Q: What does DFT (PBE) give for CaIrO3-type Ga2O3 (Cmcm) (remark: doubtful: it includes the strain energy of another functional's geometry)?
A: The E − E(C2/m) is 282.3 meV per atom.

Task: estimate the r2SCAN meta-GGA result for trigonal Se (P3221) (remark: doubtful: it includes the strain energy of another functional's geometry).
Answer: E − E(C2/m) -222.2 meV per atom

Q: What does r2SCAN+D3(BJ) give for BiI (P6$_{3}$/mmc) (remark: doubtful: it includes the strain energy of another functional's geometry)?
A: The E − E(C2/m) is 850.2 meV per atom.

Task: estimate the vdW-DF result for corundum (Al$_{2}$O$_{3}$).
Answer: E − E(C2/m) 12.09 meV per atom